Computed values

We ran r2SCAN+D3(BJ)-ATM on V_Mg^{×} in Mg2Pt6B (space group Fm-3m) (36-atom cell, from the pure elements) and found that its formation enthalpy is 3.7 eV.
We ran DFT-PBEsol on V_Ga^{×} in RbGaBiH (space group P3m1) (36-atom cell, from the pure elements) (remark: doubtful) and found that its formation enthalpy is 1.3 eV.
When V_Zn^{×} (site 2 of 2) in Mg3Zn4O7 (space group Imm2) (28-atom cell, from the pure elements) is calculated with DFT (r2SCAN), the formation enthalpy is 6.3 eV.
We ran DFT-PBEsol on Ge_i^{×} in SnGe11 (space group Pmm2) (24-atom cell, Ge-rich) and found that its formation enthalpy is 2.8 eV.
When V_N^{×} (site 3 of 6) in TaW3Mo2N6 (space group P3m1) (48-atom cell, from the pure elements) is calculated with DFT-PBEsol, the formation enthalpy is 1.5 eV.
When F_i^{×} in ordered Hg0.5Zn0.5Se (space group Pmn2_1) (32-atom cell, from the pure elements) is calculated with DFT (LDA) (remark: doubtful: it includes the strain energy of another functional's geometry), the formation enthalpy is -1.9 eV.
We ran PET-OMAD-S (machine-learned potential) on a neutral Al-on-Ir antisite in Zr3Ir2RhAl3 (space group P31m) (27-atom cell, from the pure elements) and found that its formation enthalpy is 1.3 eV.
We ran rMS-RPBEl on a neutral Cu-on-Au antisite (next to 1 Au, 1 Cu and 6 Sn) in CoAu2CuSn4 (space group P3m1) (32-atom cell, from the pure elements) (remark: doubtful: it includes the strain energy of another functional's geometry) and found that its formation enthalpy is 0.5 eV.
We ran DFT (r2SCAN) on V_Ga^{×} in YPt9Ga2 (space group P4/mmm) (24-atom cell, from the pure elements) and found that its formation enthalpy is 2.6 eV.
When a neutral Cd-on-La antisite in La3CdAlS7 (space group P63) (24-atom cell, from the pure elements) is calculated with AM05 (remark: doubtful: it includes the strain energy of another functional's geometry), the formation enthalpy is 6.2 eV.
We ran SCAN on V_Br^{×} in CsO4Br (space group I4_1/amd) (24-atom cell, from the pure elements) (remark: doubtful: it includes the strain energy of another functional's geometry) and found that its formation enthalpy is 0.6 eV.
We ran r2SCAN+SOC on V_Si^{×} (next to 3 Ru and 6 Zr) in ZrRuSi (space group Cc) (36-atom cell, from the pure elements) (remark: doubtful: it includes the strain energy of another functional's geometry) and found that its formation enthalpy is 3.9 eV.
When a neutral Ta vacancy (site 3 of 3) in Ta5WAl2C4 (space group P-3m1) (48-atom cell, from the pure elements) is calculated with DFT-PBEsol, the formation enthalpy is 5.1 eV.
When V_Sr^{×} (next to 3 Ca, 12 Rh and 1 Sr) in ordered Sr0.75Ca0.25Rh2 (space group Cm) (36-atom cell, from the pure elements) is calculated with PET-OMat-S (machine-learned potential), the formation enthalpy is 2.7 eV.
We ran SevenNet-0 (machine-learned potential) on V_O^{×} (site 1 of 4) in Ba3TaSn2O9 (space group P2/m) (30-atom cell, from the pure elements) and found that its formation enthalpy is 2.9 eV.
When V_Pt^{×} (site 3 of 3) in Pt5NiCu6 (space group Immm) (36-atom cell, from the pure elements) is calculated with WC (remark: doubtful: it includes the strain energy of another functional's geometry), the formation enthalpy is 2.1 eV.
When a neutral Fe-on-Ni antisite (site 3 of 3) in Fe3CoPtNi3 (space group Fmmm) (32-atom cell, from the pure elements) is calculated with hybrid DFT (HSE06) (remark: doubtful: it includes the strain energy of another functional's geometry), the formation enthalpy is 0.7 eV.
When V_Te^{×} (next to 3 Mo) in SnMoTe4 (space group P-6m2) (24-atom cell, from the pure elements) is calculated with hybrid DFT (HSE06) (remark: doubtful: it includes the strain energy of another functional's geometry), the formation enthalpy is 3.4 eV.
When a neutral Ni vacancy in Sc2Ni3Si (space group P63/mmc) (36-atom cell, from the pure elements) is calculated with rev-vdW-DF2 (remark: doubtful: it includes the strain energy of another functional's geometry), the formation enthalpy is 2.4 eV.
When Ga_Al^{×} in Mg3GaAlN4 (space group Cc) (36-atom cell, from the pure elements) is calculated with DFT-PBEsol, the formation enthalpy is 1.9 eV.
We ran r2SCAN+SOC on V_Ta^{×} in Ta6GaSb (space group Pm-3) (32-atom cell, from the pure elements) (remark: doubtful: it includes the strain energy of another functional's geometry) and found that its formation enthalpy is 2.1 eV.
We ran HSE06+D3(BJ) on V_Te^{×} in ordered HfSe1.5Te0.5 (space group Pm) (24-atom cell, from the pure elements) (remark: doubtful: it includes the strain energy of another functional's geometry) and found that its formation enthalpy is 3.4 eV.
We ran DFT (LDA) on a neutral Ga vacancy (site 1 of 3) in In2Ga3P3As2 (space group R3m) (40-atom cell, from the pure elements) (remark: doubtful: it includes the strain energy of another functional's geometry) and found that its formation enthalpy is 3.1 eV.
When a neutral Cd vacancy (site 2 of 2) in Cd3SnS4 (space group P4/mmm) (32-atom cell, from the pure elements) is calculated with DFT (LDA) (remark: doubtful: it includes the strain energy of another functional's geometry), the formation enthalpy is 1.7 eV.
When Sr_i^{×} in SrAu2ZnGa (space group I-4m2) (25-atom cell, from the pure elements) is calculated with DFT-PBEsol, the formation enthalpy is 1.7 eV.
When a neutral Mg-on-Y antisite (site 1 of 2) in MgY8S4 (space group C2/m) (26-atom cell, from the pure elements) is calculated with DFT-PBEsol (remark: doubtful: it relaxed to a cell whose proportions differ from the given one's by over 8%), the formation enthalpy is 1.4 eV.
When V_Y^{×} in Y3GaN (space group Pm-3m) (40-atom cell, from the pure elements) is calculated with PET-OMat-S (machine-learned potential), the formation enthalpy is 1.9 eV.
We ran hybrid DFT (HSE06) on Ti_W^{×} in Zr3TiWSi3 (space group P-6c2) (32-atom cell, from the pure elements) (remark: doubtful: it includes the strain energy of another functional's geometry) and found that its formation enthalpy is -1.2 eV.
We ran hybrid DFT (HSE06) on V_Al^{×} in TaWMo4Al2 (space group R-3m) (32-atom cell, from the pure elements) (remark: doubtful: it includes the strain energy of another functional's geometry) and found that its formation enthalpy is 1.3 eV.
We ran hybrid DFT (HSE06) on V_Ag^{×} (next to 2 Ag and 10 Au) in Au7Ag5 (space group C2/m) (36-atom cell, Au-rich) (remark: doubtful: it includes the strain energy of another functional's geometry) and found that its formation enthalpy is 0.7 eV.
When V_Pt^{×} (9-fold site) in Pt3Sn2 (space group Cmcm) (30-atom cell, Pt-rich) is calculated with hybrid DFT (HSE06) (remark: doubtful: it includes the strain energy of another functional's geometry), the formation enthalpy is 1.2 eV.
We ran DFT (r2SCAN) on V_Ti^{×} in Sr2TiCrO6 (space group Fm-3m) (40-atom cell, from the pure elements) (remark: doubtful: it includes the strain energy of another functional's geometry) and found that its formation enthalpy is 11.3 eV.